Calculated properties

1. HoTbCl6 (C2): r²SCAN+rVV10 Ho–Cl nearest-neighbor distance 2.62 angstrom, Tb–Cl nearest-neighbor distance 2.65 angstrom
2. Gd5As2O10Br (C2/m): r²SCAN As–O nearest-neighbor distance 1.75 angstrom, Gd–O nearest-neighbor distance 2.24 angstrom, O–Br nearest-neighbor distance 3.18 angstrom
3. RhK4O5 (I4): r²SCAN Rh–O nearest-neighbor distance 1.83 angstrom, K–O nearest-neighbor distance 2.59 angstrom
4. GaZr4C2Sb (P-6m2): r²SCAN Zr–C nearest-neighbor distance 2.32 angstrom, Zr–Ga nearest-neighbor distance 2.97 angstrom, Zr–Sb nearest-neighbor distance 3.04 angstrom
5. UScYO6 (P-31c): r²SCAN U–O nearest-neighbor distance 2.08 angstrom, Sc–O nearest-neighbor distance 2.11 angstrom, Y–O nearest-neighbor distance 2.32 angstrom
6. In2Mg (Cmcm): r²SCAN Mg–In nearest-neighbor distance 3.12 angstrom
7. BaAu2GeS4 (I222): r²SCAN+rVV10 Ge–S nearest-neighbor distance 2.24 angstrom, Au–S nearest-neighbor distance 2.33 angstrom, Ba–S nearest-neighbor distance 3.26 angstrom
8. SrAgScSe3 (Pnma): r²SCAN Ag–Se nearest-neighbor distance 2.60 angstrom, Sc–Se nearest-neighbor distance 2.70 angstrom, Sr–Se nearest-neighbor distance 3.10 angstrom
9. BiIrP (P2_1/c): r²SCAN Ir–P nearest-neighbor distance 2.34 angstrom, Bi–P nearest-neighbor distance 2.67 angstrom
10. InY2La3 (P-1): r²SCAN distance between nearest lanthanum atoms 3.03 angstrom, distance between nearest yttrium atoms 3.29 angstrom, Y–In nearest-neighbor distance 3.30 angstrom, La–In nearest-neighbor distance 3.43 angstrom
11. NiLa2 (C2/m): r²SCAN distance between nearest nickel atoms 2.85 angstrom, La–Ni nearest-neighbor distance 2.88 angstrom
12. Ga2CuNi3Hf2 (P3m1): r²SCAN Ni–Ga nearest-neighbor distance 2.41 angstrom, Cu–Ga nearest-neighbor distance 2.49 angstrom, Hf–Ni nearest-neighbor distance 2.61 angstrom
13. Bi2YLiCs2 (Ibam): r²SCAN+rVV10 Y–Bi nearest-neighbor distance 3.08 angstrom, Li–Bi nearest-neighbor distance 3.10 angstrom, Cs–Bi nearest-neighbor distance 3.85 angstrom
14. PtPd2Fe (P2_1/m): r²SCAN Fe–Pt nearest-neighbor distance 2.59 angstrom, Fe–Pd nearest-neighbor distance 2.64 angstrom, distance between nearest palladium atoms 2.68 angstrom
15. Ga2YGe2 (P-3m1): r²SCAN Ga–Ge nearest-neighbor distance 2.54 angstrom, Y–Ge nearest-neighbor distance 3.03 angstrom
16. La2Ni3As4 (P-4m2): r²SCAN Ni–As nearest-neighbor distance 2.35 angstrom, La–Ni nearest-neighbor distance 3.10 angstrom